{"compound": "Hf3Mg5", "space_group": "P4/mmm", "system": "(110) surface plane, 8.8 Å film", "method": "HSEsol", "electronic density of states near the Fermi level (within about 0.2 eV) [states/eV per atom]": 0.541}
{"compound": "IrIn5", "space_group": "I4/mcm", "system": "(100) surface, 10.6 Å film", "method": "DFT-PBEsol", "electronic density of states near the Fermi level (within about 0.2 eV) [states/eV per atom]": 0.488}
{"compound": "B2 CuBe", "system": "(110) surface plane, 9.4 Å film", "method": "hybrid DFT (HSE06)", "electronic density of states near the Fermi level (within about 0.2 eV) [states/eV per atom]": 0.220}
{"compound": "α-ZrSi", "space_group": "Pnma", "method": "SG4", "electronic density of states near the Fermi level (within about 0.2 eV) [states/eV per atom]": 0.266}
{"compound": "Ga2Zn2Cu7", "space_group": "Imm2", "system": "(010) surface plane, 16.2 Å film", "method": "hybrid DFT (HSE06)", "electronic density of states near the Fermi level (within about 0.2 eV) [states/eV per atom]": 0.226}
{"compound": "AlCuNiNb", "space_group": "F-43m", "system": "(110) surface plane, 4.2 Å film", "method": "DFT (r2SCAN)", "electronic density of states near the Fermi level (within about 0.2 eV) [states/eV per atom]": 0.972}
{"compound": "YWO4", "space_group": "Cmmm", "system": "(010) surface, 6.9 Å film", "method": "hybrid DFT (HSE06)", "electronic density of states near the Fermi level (within about 0.2 eV) [states/eV per atom]": 0.430}
{"compound": "TiGe", "space_group": "Cmcm", "system": "(001) surface plane, 16.5 Å film", "method": "DFT-PBEsol", "electronic density of states near the Fermi level (within about 0.2 eV) [states/eV per atom]": 0.566}